DFT results

r2SCAN gives RbLi2F3 [Pnma] an atomic volume of 13.8 Å^3/atom.
r2SCAN+rVV10 gives AgCuSe (silver copper selenide) [Pnma, #62] a shear modulus G of 17 GPa and a Young's modulus of 46 GPa.